crystal, space group, case, theory, theoretical band gap [eV]
LaYFe2CSi2, "Cm, no. 8", "uniaxially strained by +2.4% along [010], zero transverse strain", r²SCAN+SOC, 0.0